First-principles data

[r2SCAN on r2SCAN+rVV10 geometries] low-k organosilicate glass (SiCOH) with a 1:3 CH3:Si ratio (Si30C10O55H30 supercell), one H2 molecule, one amorphous cell, at the diffusion path's bottleneck, nearest atom 2.01 Å from its center in the gas-free matrix, minimum penetrant–matrix distance H–H 2.19 Å (remark: not checked against measurements; the glass is a bond-switching model): ETS − E_gas for permeation (TS: highest point of the easiest path through the glass, gas: free-gas reference state) = 0.09 eV, diffusion activation energy ED (maximum along the most favourable pathway through the glass, measured from the most stable site) = 0.13 eV
[rev-vdW-DF2 on r2SCAN+rVV10 geometries] a-Si3N4, one Ne atom, diffusion bottleneck of a single cell, in an Si5N5 ring, centered 1.69 Å from the closest atom of the guest-free glass, closest contact d(Ne–N) = 2.07 Å (remark: not checked against measurements; a learned potential made the glass): ETS − E_gas for permeation (TS: highest point of the easiest path through the glass, gas: free-gas reference state) = 4.21 eV, diffusion activation energy ED (maximum along the most favourable pathway through the glass, measured from the most stable site) = 3.50 eV
[r2SCAN+rVV10] amorphous HfO2, one N2 molecule, at one cell's bottleneck, centred 1.68 Å from the nearest atom of the undisturbed glass, closest contact N to O 1.74 Å (remark: not checked against measurements; a learned potential made the glass; for the intact gas, which may also react with the glass; the gas reacts beyond the saddle; the gas is partly an ion, which semilocal DFT favours; a lower path may be missing): ETS − E_gas for permeation (TS: highest point of the easiest path through the glass, gas: free-gas reference state) = 4.83 eV, diffusion activation energy ED (maximum along the most favourable pathway through the glass, measured from the most stable site) = 4.35 eV, ΔE_ZPE for the barrier to permeation = 0.08 eV
[PBE0-D3(BJ) on r2SCAN+rVV10 geometries] amorphous silicon oxyfluoride (SiOF) whose F atomic fraction is 7% (represented by Si36F8O68), one Kr atom, diffusion bottleneck of a single cell, in an Si8O8 ring, centered 2.41 Å from the closest atom of the guest-free glass, closest contact d(Kr–O) = 2.83 Å (remark: not checked against measurements; the glass is a bond-switching model): ETS − E_gas for permeation (TS: highest point of the easiest path through the glass, gas: free-gas reference state) = 0.79 eV, diffusion activation energy ED (maximum along the most favourable pathway through the glass, measured from the most stable site) = 1.08 eV
[r2SCAN+rVV10] amorphous Al3O3N, one Ar atom, at one cell's bottleneck, in a ring of 5 Al, 1 N and 4 O atoms, centred 1.76 Å from the nearest atom of the undisturbed glass, closest contact Ar to O 2.42 Å (remark: not checked against measurements; a learned potential made the glass; bonds of the glass change): ETS − E_gas for permeation (TS: highest point of the easiest path through the glass, gas: free-gas reference state) = 4.99 eV, diffusion activation energy ED (maximum along the most favourable pathway through the glass, measured from the most stable site) = 3.45 eV, ΔE_ZPE for the barrier to permeation = 0.04 eV
[r2SCAN+rVV10] methyl-terminated OSG (SiCOH) with Me/Si ≈ 0.67 (Si27C18O45H54 cell), one Ne atom, at the bottleneck of one simulation cell, centered 1.65 Å from the nearest atom of the unperturbed glass, shortest guest–host contact Ne···H 2.28 Å (remark: not checked against measurements; the glass is a bond-switching model; the top is approximate, as no saddle converged): ETS − E_gas for permeation (TS: highest point of the easiest path through the glass, gas: free-gas reference state) = 0.02 eV, diffusion activation energy ED (maximum along the most favourable pathway through the glass, measured from the most stable site) = 0.16 eV, ΔE_ZPE for the barrier to permeation = 0.01 eV
[PBE0-D3(BJ) on r2SCAN+rVV10 geometries] SiOCN (amorphous, 11 at% H, model formula Si40O40N18C10H14), one HF molecule, at one cell's bottleneck, in a ring of 12 Si, 1 C, 5 N and 6 O atoms, centred 2.33 Å from the nearest atom of the undisturbed glass, closest contact H to H 1.78 Å (remark: not checked against measurements; the glass is a bond-switching model; for the intact gas, which may also react with the glass; one of the path's saddles is unconfirmed, so the barrier may be too low): ETS − E_gas for permeation (TS: highest point of the easiest path through the glass, gas: free-gas reference state) = -0.12 eV, diffusion activation energy ED (maximum along the most favourable pathway through the glass, measured from the most stable site) = 0.66 eV
[r2SCAN on r2SCAN+rVV10 geometries] hydrogenated amorphous silicon nitride (SiN:H) with 20% H (modelled as Si44N62H26), one CO molecule, at one cell's bottleneck, centred 1.47 Å from the nearest atom of the undisturbed glass, closest contact C to H 1.99 Å (remark: not checked against measurements; the glass is a bond-switching model; for the intact gas, which may also react with the glass; what the saddle joins is unconfirmed): ETS − E_gas for permeation (TS: highest point of the easiest path through the glass, gas: free-gas reference state) = 3.51 eV, diffusion activation energy ED (maximum along the most favourable pathway through the glass, measured from the most stable site) = 3.00 eV
[rev-vdW-DF2 on r2SCAN+rVV10 geometries] a-TiO2, one Ne atom (remark: not checked against measurements; a learned potential made the glass; in some cells the barrier is only a lower bound for its path, or the top is approximate, as no saddle converged): activation energy for permeation, from the gas phase to the top of the easiest path through the glass (median of 5 cells) = 2.13 eV, median diffusion barrier over 5 cells (highest point on the lowest-barrier path through the glass, relative to the lowest-energy site) = 1.75 eV
[r2SCAN on r2SCAN+rVV10 geometries] borophosphosilicate glass with a 3:2:14 molar ratio of boron to phosphorus to silicon (model composition Si28B6P4O75), one CO molecule, at the bottleneck window of one cell, a ring made up of 7 Si, 1 B, 2 P and 10 O, centered 2.2 Å from the nearest atom of the guest-free glass, shortest contact r(C···O) = 2.55 Å (remark: not checked against measurements; the glass is a bond-switching model): ETS − E_gas for permeation (TS: highest point of the easiest path through the glass, gas: free-gas reference state) = 1.57 eV, diffusion activation energy ED (maximum along the most favourable pathway through the glass, measured from the most stable site) = 1.61 eV
[rev-vdW-DF2 on r2SCAN+rVV10 geometries] SiO2 (amorphous, densified), one Xe atom (remark: not checked against measurements; the glass is a bond-switching model): activation energy for permeation, from the gas phase to the top of the easiest path through the glass (median of 5 cells) = 4.39 eV, median diffusion barrier over 5 cells (highest point on the lowest-barrier path through the glass, relative to the lowest-energy site) = 3.58 eV
[r2SCAN+rVV10] hydrogenated amorphous silicon carbide (SiC:H) with 42% H (modelled as Si40C44H60), one Xe atom (remark: not checked against measurements; the glass is a bond-switching model; in some cells the top is approximate, as no saddle converged): activation energy for permeation, from the gas phase to the top of the easiest path through the glass (median of 5 cells) = 3.67 eV, ZPE-corrected permeation barrier (highest point on the lowest-barrier path through the glass, relative to the free gas, median of 5 cells) = 3.69 eV, median diffusion barrier over 5 cells (highest point on the lowest-barrier path through the glass, relative to the lowest-energy site) = 3.28 eV, ZPVE-corrected diffusion energy barrier (top of the easiest percolation path through the glass, lowest-energy site taken as zero, median over 5 cells) = 3.28 eV